First-principles data

## hydroxyl-terminated alpha-Al$_{2}$O$_{3}$ (0001) (15.3 bridging OH per nm²) at a HF coverage of 0.7 per nm², 1.37 nm² surface cell
r²SCAN+rVV10 results
remark: a rebuilt layer, which a real surface needn't reach
mean Bader charge before the modification, lifted surface O bonded to 1 H of the added atoms: -1.43 e
final mean Bader charge on lifted surface O with 1 bonds to added H: -1.23 e